First-principles data

| crystal | system | theory | remark | result |
|---|---|---|---|---|
| gaseous Fe(CO)(NO)2 | name: carbonyldinitrosyliron | G0W0@ωB97X-D3(BJ)//ωB97X-D3(BJ) | not checked against measurements; spin-contaminated | vertical ionization energy from occupied level 1 (counted from the HOMO, degenerate levels as one) 8.2 eV; vertical ionization energy from occupied level 2 (counted from the HOMO, degenerate levels as one) 8.6 eV; vertical ionization energy from occupied level 3 (counted from the HOMO, degenerate levels as one) 8.7 eV; vertical ionization energy from occupied level 4 (counted from the HOMO, degenerate levels as one) 9.0 eV; vertical ionization energy from occupied level 5 (counted from the HOMO, degenerate levels as one) 9.4 eV; vertical ionization energy from occupied level 6 (counted from the HOMO, degenerate levels as one) 9.7 eV |
| gaseous CrO3 | name: chromium trioxide | G0W0@ωB97X-D3(BJ)//ωB97X-D3(BJ) | not checked against measurements | vertical ionization energy from occupied level 1 (counted from the HOMO, degenerate levels as one) 11.9 eV; vertical ionization energy from occupied level 2 (counted from the HOMO, degenerate levels as one) 12.6 eV; vertical ionization energy from occupied level 3 (counted from the HOMO, degenerate levels as one) 13.0 eV; vertical ionization energy from occupied level 4 (counted from the HOMO, degenerate levels as one) 14.8 eV; vertical ionization energy from occupied level 5 (counted from the HOMO, degenerate levels as one) 15.8 eV; vertical ionization energy from occupied level 6 (counted from the HOMO, degenerate levels as one) 29.1 eV |
| gaseous Cr(OH) | name: hydroxochromium | G0W0@ωB97X-D3(BJ)//ωB97X-D3(BJ) | not checked against measurements | vertical ionization energy from occupied level 1 (counted from the HOMO, degenerate levels as one) 7.6 eV; vertical ionization energy from occupied level 2 (counted from the HOMO, degenerate levels as one) 8.3 eV; vertical ionization energy from occupied level 3 (counted from the HOMO, degenerate levels as one) 9.0 eV; vertical ionization energy from occupied level 4 (counted from the HOMO, degenerate levels as one) 10.4 eV; vertical ionization energy from occupied level 5 (counted from the HOMO, degenerate levels as one) 10.9 eV; vertical ionization energy from occupied level 6 (counted from the HOMO, degenerate levels as one) 11.2 eV |
| gaseous TaCl2Br3 | name: tribromodichlorotantalum | G0W0@ωB97X-D3(BJ)//ωB97X-D3(BJ) | not checked against measurements | vertical ionization energy from occupied level 1 (counted from the HOMO, degenerate levels as one) 10.4 eV; vertical ionization energy from occupied level 2 (counted from the HOMO, degenerate levels as one) 11.1 eV; vertical ionization energy from occupied level 3 (counted from the HOMO, degenerate levels as one) 11.4 eV; vertical ionization energy from occupied level 4 (counted from the HOMO, degenerate levels as one) 11.5 eV; vertical ionization energy from occupied level 5 (counted from the HOMO, degenerate levels as one) 12.3 eV; vertical ionization energy from occupied level 6 (counted from the HOMO, degenerate levels as one) 12.7 eV |
| gaseous HfMeF2 | name: difluoro(methyl)hafnium | G0W0@ωB97X-D3(BJ)//ωB97X-D3(BJ) | not checked against measurements | vertical ionization energy from occupied level 1 (counted from the HOMO, degenerate levels as one) 7.6 eV; vertical ionization energy from occupied level 2 (counted from the HOMO, degenerate levels as one) 10.6 eV; vertical ionization energy from occupied level 3 (counted from the HOMO, degenerate levels as one) 14.1 eV; vertical ionization energy from occupied level 4 (counted from the HOMO, degenerate levels as one) 14.1 eV; vertical ionization energy from occupied level 5 (counted from the HOMO, degenerate levels as one) 14.7 eV; vertical ionization energy from occupied level 6 (counted from the HOMO, degenerate levels as one) 15.0 eV |
| gaseous SnPhCl3 | name: trichloro(phenyl)tin | G0W0@ωB97X-D3(BJ)//ωB97X-D3(BJ) | - | vertical ionization energy from occupied level 1 (counted from the HOMO, degenerate levels as one) 9.9 eV |
| gaseous GaMe2(nPr) | name: dimethyl(propyl)gallium | G0W0@ωB97X-D3(BJ)//ωB97X-D3(BJ) | - | vertical ionization energy from occupied level 1 (counted from the HOMO, degenerate levels as one) 9.3 eV |
| gaseous SH(NEtMe) | name: (ethylmethylamido)hydridosulfur | G0W0@ωB97X-D3(BJ)//ωB97X-D3(BJ) | - | vertical ionization energy from occupied level 1 (counted from the HOMO, degenerate levels as one) 9.3 eV; vertical ionization energy from occupied level 2 (counted from the HOMO, degenerate levels as one) 9.4 eV; vertical ionization energy from occupied level 3 (counted from the HOMO, degenerate levels as one) 12.0 eV; vertical ionization energy from occupied level 4 (counted from the HOMO, degenerate levels as one) 12.9 eV; vertical ionization energy from occupied level 5 (counted from the HOMO, degenerate levels as one) 13.5 eV; vertical ionization energy from occupied level 6 (counted from the HOMO, degenerate levels as one) 14.3 eV |
| gaseous TeF | name: tellurium monofluoride | G0W0@ωB97X-D3(BJ)//ωB97X-D3(BJ) | not checked against measurements | vertical ionization energy from occupied level 1 (counted from the HOMO, degenerate levels as one) 8.8 eV; vertical ionization energy from occupied level 2 (counted from the HOMO, degenerate levels as one) 9.2 eV; vertical ionization energy from occupied level 3 (counted from the HOMO, degenerate levels as one) 10.2 eV; vertical ionization energy from occupied level 4 (counted from the HOMO, degenerate levels as one) 14.8 eV; vertical ionization energy from occupied level 5 (counted from the HOMO, degenerate levels as one) 14.9 eV; vertical ionization energy from occupied level 6 (counted from the HOMO, degenerate levels as one) 15.2 eV |